Calculated properties

scalar-relativistic MP2 run on an isolated pair of neutral Ru and Os atoms, lowest electronic state found, head-on collision, by centre-of-mass energy (remark: not checked against measurements; lacks spin-orbit coupling, which matters here; far from CCSD(T), as second order isn't enough) finished: distance of closest approach at 1 eV = 1.642 angstrom, distance of closest approach at 3 eV = 1.605 angstrom, distance of closest approach at 10 eV = 1.514 angstrom
DD-RSH-CAM run on alpha-Si3N4 (#159), Li interstitial defect (Li_i) (remark: this charge state isn't settled) finished: Li–N nearest-neighbour bond length for charge -1 = 2.24 angstrom
CCSD(T)//PBE0-D3(BJ) run on the gas-phase reaction NCl3 → NCl2 + Cl (remark: not checked against measurements) finished: BDE_298 = 143.5 kJ mol⁻¹
RPBE//rev-vdW-DF2 run on reaction RuCp2* → Ru(cyclo[CCHCHCHCH])(Cp)* + H* on Ru(10-11) (remark: this method puts whole depositions too far uphill) finished: reaction energy with each species adsorbed separately = -2.24 eV